Formula & Space group & Theory & Remark & Formation energy referenced to the Cmc21 phases of Mg$_2$GeO$_4$ and Mg$_2$SnO$_4$ [meV per atom] \\
\hline
monoclinic Mg$_4$SnGeO$_8$ & Cm & TPSS & doubtful: it includes the strain energy of another functional's geometry & 7.785 \\